DFT results

Neutral P on the vanadium site (8-fold site) in V5P3 in No. 193 (P-rich limit, 32-atom supercell) was studied in MACE-MPA-0 (machine-learned potential) (remark: doubtful), where its E_form equals 1.2 eV.

A neutral Ge-on-Si antisite (site 1 of 5) in Ge7Si5 in Pm (24-atom cell, Ge-rich) was studied in DFT (PBEsol), where its E_form equals 0.0 eV.